DFT results

Crystal  Space group  System  Functional  Remark  Result
RbI3  Pnma  Ca substituting for Rb, 1 in 8  optB88-vdW  -  computed largest energy gap near the Fermi level 0.798 eV; computed energy of the lowest unoccupied state relative to the highest occupied state 0.000 eV
Ti-Co compound TiCo$_{5}$  Cmmm, No. 65  (100) face, 5.2 Å thick film  BEEF-vdW  doubtful  net spin moment 1.11 Bohr magnetons per atom
Sc-Rh-Ag compound Sc$_{3}$Rh$_{2}$Ag  P4/mmm, No. 123  (110) face, 4.5 Å thick film  r²SCAN+D3(BJ)-ATM  doubtful  electronic density of states near the Fermi level (within about 0.2 eV) 0.726 states/eV per atom
AlSiO$_{3}$  P-31m, No. 162  (10-10) face, 16.4 Å thick film  HISS  -  computed band gap E$_{g}$ 5.76 eV
yttrium scandium nitride (Y$_{2}$ScN$_{3}$)  Immm, No. 71  point defect $\mathrm{Se_{N}}$ (site 2 of 2), 16.7% Se-doped  HSE  -  computed largest energy gap near the Fermi level 1.073 eV; computed energy of the lowest unoccupied state relative to the highest occupied state 0.000 eV
Ta6WC7  C2/m  neutral W vacancy, 56-atom cell, from the pure elements  r²SCAN  doubtful  formation enthalpy 1.03 eV
calcium nickel zinc phosphide (Ca$_{2}$Ni$_{4}$ZnP$_{3}$)  P-4m2, No. 115  point defect $\mathrm{P_{Ni}}^{0}$ (site 1 of 3), 30 atoms/cell  HSE  -  electronic density of states near the Fermi level (within about 0.4 eV) 0.294 states/eV per atom
MoCoRhCu  I-4m2  -  RPA@r²SCAN  -  enthalpy of mixing ΔH$_{mix}$ from the I4/mmm end members MoRh$_{2}$Cu and MoCo$_{2}$Cu 9.292 meV per atom